First-principles data

[r2SCAN shifted to the HSE06 gap] RuLuNaH6 (F-43m): energy at which direct absorption first reaches 10 per micrometre = 4.89 eV, coefficient of direct absorption for 589 nm light = 0.00 per μm, limiting efficiency of a 0.5-micrometre-thick solar cell based on the direct absorption spectrum = 0.0 %
[r2SCAN shifted to the HSE06 gap] Ga5Gd3O12 garnet: energy at which direct absorption first reaches 10 per micrometre = 6.14 eV, coefficient of direct absorption for 589 nm light = 0.00 per μm, limiting efficiency of a 0.5-micrometre-thick solar cell based on the direct absorption spectrum = 0.0 %
[r2SCAN+rVV10 shifted to the HSE06 gap] Cs2LiCmI6 (Fm-3m): energy at which direct absorption first reaches 10 per micrometre = 4.87 eV, coefficient of direct absorption for 589 nm light = 0.00 per μm, limiting efficiency of a 0.5-micrometre-thick solar cell based on the direct absorption spectrum = 0.0 %
[r2SCAN shifted to the HSE06 gap] rock-salt NaF (Fm-3m): energy at which direct absorption first reaches 10 per micrometre = 8.99 eV, coefficient of direct absorption for 589 nm light = 0.00 per μm, limiting efficiency of a 0.5-micrometre-thick solar cell based on the direct absorption spectrum = 0.0 %
[r2SCAN shifted to the HSE06 gap] cubic perovskite SrLiH3: energy at which direct absorption first reaches 10 per micrometre = 4.71 eV, coefficient of direct absorption for 589 nm light = 0.00 per μm, limiting efficiency of a 0.5-micrometre-thick solar cell based on the direct absorption spectrum = 0.0 %
[r2SCAN shifted to the HSE06 gap] Ba2BN2Cl (I4_132): energy at which direct absorption first reaches 10 per micrometre = 4.49 eV, coefficient of direct absorption for 589 nm light = 0.00 per μm, limiting efficiency of a 0.5-micrometre-thick solar cell based on the direct absorption spectrum = 0.0 %
[r2SCAN shifted to the HSE06 gap+SOC] RbAt (Fm-3m): energy at which direct absorption first reaches 10 per micrometre = 4.41 eV, coefficient of direct absorption for 589 nm light = 0.00 per μm, limiting efficiency of a 0.5-micrometre-thick solar cell based on the direct absorption spectrum = 3.1 %
[r2SCAN+U shifted to the HSE06 gap] WIn2TlF8 (C2/m): energy at which direct absorption first reaches 10 per micrometre = 1.01 eV, limiting efficiency of a 0.5-micrometre-thick solar cell based on the direct absorption spectrum = 19.2 %